Formula, Space group, Case, measured, Functional, Remark, Result
SnMoSe4, P-3m1, at 3 GPa, -, PBE+D3(BJ), -, volumetric strain -5.387 %
CdZn4Se5, I-4m2, -, -, Stillinger-Weber (force field), -, V/N 23.7 Å³/atom
Ge8SSe7, Pm, +3.6% shear strain between [010] and [100], -, rev-vdW-DF2, -, hole effective mass (harmonic mean over directions) 0.393 mₑ; E(ε) − E(0) 3.890 meV/atom; shear component of the stress tensor 1.493 GPa
hexagonal La2O3, P-3m1, +1.5% biaxial strain in the (0001) plane, "La2O3 (C-form, Ia-3): optical gap = 5.6 eV (film, onset of strong absorption, UV absorption edge)", revPBE, -, calculated Eg (direct) 4.050 eV
CdPbSSe, R3m, -, -, revPBE, -, calculated bandgap energy 0.78 eV
SiGe5P8, Pm, -, -, PET-MAD-S 1.6 (machine-learned potential), without LO-TO splitting, highest Γ-point phonon frequency 506 cm-1
Ca5V3O12, P-1, -, -, r2SCAN, -, net magnetic moment μ 0.05 μ_B/atom
ScAlN2, C2/m, +1% biaxial strain in the (001) plane, -, CHGNet 0.3.0 (machine-learned potential), -, V/N 10.1 Å³/atom
Ge2SiN4, P2_1/m, -, -, PBE+D3(BJ), -, average electron effective mass 0.36 mₑ
FeSb, Cmcm, +0.5% biaxial strain in the (001) plane, -, rSCAN, -, electronic DOS in a window of about ±0.4 eV centered on the Fermi energy 0.722 states/eV per atom; maximum local spin moment 2.161 μ_B
ScIn2GaN4, Cm, at 7.5 GPa, -, GW (G0W0 from PBE), -, calculated Eg (direct) 1.963 eV
simple cubic bismuth, -, -, -, r2SCAN, doubtful, electronic DOS in a window of about ±0.4 eV centered on the Fermi energy 0.594 states/eV per atom; total energy with respect to the R-3m structure 76.39 meV/atom